{"formula": "(101̄4) facet of NiCl₂", "case": "ligand transfer Cl* + Sn(acac)2 → acac* + SnCl(acac), which hands acac to a top Ni atom (originally bonded to 5 Cl), 1.44 nm² supercell", "xc": "HSE06-D3(BJ)//r2SCAN+rVV10", "remark": "r2SCAN+rVV10 missed its lab check on barriers; a lower path may exist; crowded by its periodic images; no saddle was found; the barrier may be largely the molecule's release from another site", "activation energy E_a, referenced to the adsorbed state [eV]": 1.25}
{"formula": "zirconium grain-boundary diffusion along the CSL Σ5 (310)[001] symmetric tilt boundary in face-centred cubic copper", "xc": "RPBE", "remark": "the same calculation in r2SCAN missed its lab check; may depend on the cell's width", "zirconium interstitial or interstitialcy migration barrier in the [001] direction [eV]": 1.73}
{"formula": "α-GaN", "case": "complex of a Ga interstitial and P on the N site (Gaᵢ–P_N), total magnetic moment 1 μB for q = +2 and 0 μB for q = +1", "xc": "HISS", "remark": "one charge is never the lowest (negative U); such values missed their lab check", "vertical optical emission energy, conduction band to defect, charge +2 before capture [eV]": 0.91, "E_opt (vertical), electron photoionization to the conduction band from charge +1 [eV]": 2.80, "vertical emission energy for recombination of a valence band hole with the defect in charge state +1 [eV]": 1.26, "vertical photoionization energy for hole emission from charge state +2 [eV]": 3.15}
{"formula": "Mo substitution for Ti at the (131) TB of C54 TiSi₂", "case": "1 solute atom per 0.73 nm², axes chosen with a < b < c", "xc": "RPBE", "remark": "not checked against measurements", "ΔW_sep per solute atom (Rice-Wang), solute at the most stable site of either fracture surface, negative for embrittlement [eV]": -0.14}
{"formula": "α-Al₂O₃", "sg": "R3̄c", "case": "Nb on the Al site (Nb_Al), charge -1, spin 3/2, about C3 symmetry, nucleus: O with 3 Al at 1.79 to 1.93 Å and 1 Nb at 2.11 Å, 2.11 Å from the atom with the most spin, mean of 3 alike", "xc": "DFT-HSE06", "¹⁷O A-tensor eigenvalue of smallest magnitude [MHz]": -1.27, "¹⁷O A-tensor eigenvalue of intermediate magnitude [MHz]": -2.64, "oxygen-17 hyperfine interaction tensor eigenvalue farthest from zero [MHz]": 3.25, "A_iso^core(¹⁷O) [MHz]": 1.61}
{"formula": "gas-phase reaction MoO2Br2 + SiF(OSiH3)3 → MoO(OSi(OSiH3)3)Br2F", "case": "second reactant: a molecular model of a fluoride; surface modeled: silica", "xc": "ωB97M-V//ωB97X-D3(BJ)", "remark": "not checked against measurements", "Δ_rH(298 K) [kJ/mol]": -6.9, "Gibbs free energy of the products relative to the reactants at 100 °C and 1 bar [kJ/mol]": 68.6, "Gibbs free energy of the products relative to the reactants at 200 °C and 1 bar [kJ/mol]": 89.0, "Gibbs free energy of the products relative to the reactants at 300 °C and 1 bar [kJ/mol]": 109.3, "Gibbs free energy of the products relative to the reactants at 400 °C and 1 bar [kJ/mol]": 129.3}
{"formula": "C-type Y₂O₃", "case": "complex of N on the O site and Ca on the Y site (N_O–Ca_Y), q = +2, S = 1, 6-coordinate Y site, mean Y–O distance 2.28 Å, near-C1 symmetry", "xc": "DD-PBE0 on HSE06 geometries", "net unpaired spin on all calcium atoms combined [electrons]": 0.02, "net unpaired spin on all nitrogen atoms combined [electrons]": 1.32, "net unpaired spin on all oxygen atoms combined [electrons]": 0.62, "net unpaired spin on all yttrium atoms combined [electrons]": 0.04}
{"formula": "surface reaction (CH₃)₂NNH₂(ads) → N(CH₃)₂(ads) + NH₂(ads) on PF₃-covered Ir(111) (2.9 PF₃ per nm²)", "case": "supercell area of 1.03 nm²", "xc": "harmonic transition-state theory on optB88-vdW//rev-vdW-DF2", "remark": "the same calculation in rev-vdW-DF2 missed its lab check on clean surfaces' barriers; may be too fast, as any rise to the separated fragments isn't counted", "log10 of the forward rate coefficient in s⁻¹ at 200 °C": 11.6, "log10 of the forward rate coefficient in s⁻¹ at 300 °C": 11.9, "log10 of the forward rate coefficient in s⁻¹ at 400 °C": 12.1}